## tetragonal perovskite strontium zirconate, -1% uniaxial strain along [110]
MACE-MPA-0 (machine-learned potential) results
strain energy: 1.022 meV per atom
uniaxial stress (+ tensile, − compressive): -2.281 GPa

## Sr2ZrSnO6 (I4/m), -2.4% biaxial strain in the (100) plane, other dimensions held
MACE-MPA-0 (machine-learned potential) results
strain energy: 19.41 meV per atom
half-trace of the in-plane stress tensor (compression negative): -9.819 GPa

## PdNi3Si4 (Pm), -0.75% biaxial strain in the (001) plane
PET-OMat-S (machine-learned potential) results
strain energy: 1.076 meV per atom
half-trace of the in-plane stress tensor (compression negative): -1.766 GPa

## MgGeNP (P3m1), +2% uniaxial strain along [11-20]
PET-OMAD-S+D3(BJ) (machine-learned potential) results
strain energy: 2.709 meV per atom
uniaxial stress (+ tensile, − compressive): 2.653 GPa